With r2SCAN meta-GGA, we obtain for the (100) facet of ZnAl in P4/nmm (t_film = 12.7 Å) a density of states within about 0.2 eV of the Fermi level of 0.325 states/eV per atom.

Calculations on the (110) facet of YInBi₂ in P4/mmm (t_film = 5.9 Å) with r2SCAN meta-GGA yield a work function of 3.98 eV.

Calculations on a sheet of Sb6Se4Te5 in C2/m (1 layer) with rVV10 yield an electron effective mass of 0.11 electron masses.

Calculations on As substituting for S (site 2 of 3) in Zn8S3Se2Te3 in Pm (1 in 6) with HSE06 hybrid DFT yield a calculated widest gap near the Fermi level of 1.598 eV and a calculated gap between filled and empty levels of 0.000 eV.

With rVV10, we obtain for the Ti_Sb defect in tetradymite-type Sb₂SeTe₂ (substitution level 1/14) (remark: doubtful: the moment doesn't fit the electron count, so bands are partly filled on this k-mesh) a net spin moment of the cell of 0.750 μB and a largest spin moment on one atom of 0.608 μB.

Calculations on the (100) facet of K₂CuVSe₄ in Fddd (t_film = 4.2 Å) with r2SCAN+rVV10 yield an ionization energy of 4.17 eV.

With DFT (PBEsol), we obtain for the (101) surface of TiNi4Al5 in P4/mmm (11.2 Å film) a work function of 4.44 eV.

Calculations on Li₂ScMnSe₄ in P2/m with HSE06 hybrid DFT yield a density of states within about 0.4 eV of the Fermi level of 0.183 states/eV per atom, a spin polarisation near the Fermi level of 93.97 % and a largest spin moment on one atom of 4.288 μB.

Calculations on Hf₃ZrS₄Te₄ in Pm with mBEEF yield a density of states within about 0.4 eV of the Fermi level of 0.146 states/eV per atom.

Calculations on K₄Zn₂PbSn in Amm2 with DFT (PBEsol) yield a shear modulus (Hill average) of 8.15 GPa, a Young's modulus (Hill average) of 20.71 GPa, a Poisson's ratio (Hill average) of 0.270, a longitudinal speed of sound in a polycrystal of 2.662 km/s, a transverse speed of sound in a polycrystal of 1.494 km/s and an elastic Debye temperature of 151.6 K.

Calculations on Mg₂Pt₅As₂ in P4/mmm with DFT-LDA yield a density of states within about 0.4 eV of the Fermi level of 0.350 states/eV per atom.

With r2SCAN meta-GGA, we obtain for the Mg_Ge defect in stannite copper cadmium germanium selenide in I4̄2m (substitution level 1/5) a lattice constant a of 5.759 Å, a lattice constant c of 11.21 Å, a mean distance from the doped site to its 4 nearest neighbours of 2.534 Å and a change in volume per atom of 0.660 %.

Experiment gives undoped ZnSnO3 (R3c) a band gap of 3.4 eV. With LC-ωPBE, we obtain for the Si_Sn defect in LN-type zinc metastannate (substitution level 1/8) a calculated widest gap near the Fermi level of 8.576 eV and a calculated gap between filled and empty levels of 8.576 eV.

With HSE06 hybrid DFT, we obtain for the neutral V_P defect in In₄N₂PAs in P4̄2m (calculated in a cell of 32 atoms) a calculated widest gap near the Fermi level of 0.612 eV and a calculated gap between filled and empty levels of 0.000 eV.

With DFT (PBEsol), we obtain for the (110) surface of FeAlO4 in I41md (8.7 Å film) (remark: not the ground state) a largest spin moment on one atom of 2.071 μB.

Calculations on the (010) facet of BeZnTe₂ in Cm (t_film = 10.3 Å) with r2SCAN meta-GGA yield a calculated band gap of 2.13 eV.

With r2SCAN meta-GGA, we obtain for the Cl_S defect (next to 1 Hf, 1 Sn and 1 Zr) in HfZrSn₂S₈ in C2/m (substitution level 1/32) a substitution energy of -1.12 eV.

Calculations on the Cd_Cu defect in Hf₃Co₂Cu in P4/mmm (substitution level 1/4) with r2SCAN meta-GGA yield a density of states within about 0.4 eV of the Fermi level of 0.586 states/eV per atom, a spin polarisation near the Fermi level of 34.20 %, a net spin moment of the cell of 6.38 μB and a largest spin moment on one atom of 1.514 μB.

Calculations on the (112̄0) facet of Mn₆CN₂ in P3̄1m (t_film = 9.4 Å) with DFT (PBEsol) yield a work function of 3.85 eV.

With r2SCAN meta-GGA, we obtain for Ir substituting for Ge in A15 Nb3Ge in Pm-3n (12.5% Ir) a lattice constant a of 5.145 Å, a mean distance from the doped site to its 12 nearest neighbours of 2.882 Å and a change in volume per atom of -0.133 %.

Calculations on the (001) facet of ScIrO₄ in P2₁/c (t_film = 10.5 Å) with SevenNet-0 (machine-learned potential) yield a surface energy of 0.83 J/m².

With HSE06 hybrid DFT, we obtain for the (0001) facet of Ni₃Au₂In₂ in R3̄m (t_film = 6.7 Å) a work function of 4.50 eV.

Calculations on Cd substituting for Mg (site 2 of 2) in Mg2Zn5S7 in R3m (1 in 6) with r2SCAN meta-GGA yield a lattice constant a of 3.863 Å, a lattice constant c of 66.75 Å, a mean distance from the doped site to its 4 nearest neighbours of 2.507 Å and a change in volume per atom of 0.545 %.

Calculations on AgCd₂GaSe₄ in I4̄2m with MACE-MPA-0 (machine-learned potential) (remark: without LO-TO splitting) yield a highest zone-center phonon of 207 cm⁻¹.